Q: What does RPBE on r2SCAN+rVV10 geometries give for (001)-oriented polar orthorhombic Hf<sub>0.5</sub>Zr<sub>0.5</sub>O<sub>2</sub> (space group Pca2_1) between short-circuited (110)-oriented tungsten electrodes (monodomain layer 8 cation planes thick, ordered cation sublattice, abrupt junctions, bcc W strained to be commensurate with the layer, P measured from cubic fluorite, H-rich upper interface (1/2 extra per outermost cation), polarized toward it) (remark: not checked against measurements)?
A: The Φ<sub>n</sub>(top interface) − Φ<sub>n</sub>(stoichiometric top interface) is -0.13 eV.